Calculated properties

Formula & Functional & Result \\
\hline
Σ11(332) GB in Cu with interstitial O (site 2) and substitutional S (compressed site) & r²SCAN (relaxing) & segregation energy per defect -0.575 eV; boundary energy 0.156 J/m²; excess volume 0.969 Å; specific resistance 0.7428 fΩ m² \\
B for Si in plane 3 (site 1, with 4 Si as neighbours) at a contact of amorphous Ti0.50Si0.50 on Si, sample 23 & HSE06 + spin-orbit coupling & segregation energy from the bulk -0.807 eV; shift of the electron barrier 0.509 eV \\
Be diffusion step along O-Si⁴⁺-O in a-SiO2 (model A, site 80, θ(Si-O-Si) = 138°, 171°) & PET-MAD (a learned potential) & formation energy relative to the atom in crystalline Si 0.856 eV; energy change in the hop -0.0746 eV \\
H3Si–Cl bond insertion by AlBr & OrbMol (a learned potential, on PBE0 structures) & binding energy of the complex 16.17 kJ/mol; insertion barrier 72.28 kJ/mol; reaction energy -124.87 kJ/mol \\